Computed values

non-crystalline In-Ga oxide of metal composition In:Ga = 2:1, O atom (bonded to 2 In and 1 Ga at 1.81 to 2.14 Å), defect-free, melt-quenched sample 7
functional: HSE06 on r2SCAN geometries
remark: such values missed their lab check; a learned potential made the glass
¹⁷O NMR quadrupolar coupling parameter C_Q: 5.95 MHz